r2SCAN run on amorphous InZnO_x (In/Zn = 1/1), O atom (bonded to 4 In; 3.80 Å from the defect) at interstitial H (charge +1; as a hydroxyl; nearest metals Zn at 2.5 Å, In at 2.6 Å, In at 2.6 Å, In at 2.7 Å and In at 3.1 Å) (remark: such values missed their lab check; a learned potential made the glass; includes a lasting rearrangement of the glass) finished: quadrupole coupling C_Q of ¹⁷O = 2.53 MHz, field-gradient asymmetry η = 0.47